Computed values

r2SCAN+U+rVV10 predicts that trigonal I6PaTi (P-31m, no. 162) has a net magnetic moment μ of 0.00 μ_B/atom.
r2SCAN predicts that tetragonal Ni15PtZn4 (P4/mmm, no. 123) has a net magnetic moment μ of 0.40 μ_B/atom.
r2SCAN gives monoclinic CClGdN2 (P2_1/m, no. 11) a net magnetic moment μ of 0.00 μ_B/atom.
r2SCAN gives monoclinic Al6CoFe5 (P2/m, no. 10) a net magnetic moment μ of 0.00 μ_B/atom.
r2SCAN gives cubic AlCo4Hf (F-43m, no. 216) a net magnetic moment μ of 0.87 μ_B/atom.
r2SCAN+U predicts that monoclinic B2Mg3MnO8 (C2/m, no. 12) has a net magnetic moment μ of 0.21 μ_B/atom.
r2SCAN predicts that monoclinic F6K2RbZn (P2_1/c, no. 14) has a net magnetic moment μ of 0.10 μ_B/atom.
r2SCAN predicts that tetragonal Ge3La5 (I4/mcm, no. 140) has a net magnetic moment μ of 0.00 μ_B/atom.
r2SCAN gives monoclinic Ba2GaZn (P2_1/m, no. 11) a net magnetic moment μ of 0.14 μ_B/atom.
r2SCAN gives tetragonal CoMo4Nb5 (P4/mmm, no. 123) a net magnetic moment μ of 0.15 μ_B/atom.
r2SCAN predicts that orthorhombic FeNiPt (Amm2, no. 38) has a net magnetic moment μ of 1.44 μ_B/atom.
r2SCAN predicts that orthorhombic CoPtRhTi (Pmmm, no. 47) has a net magnetic moment μ of 0.41 μ_B/atom.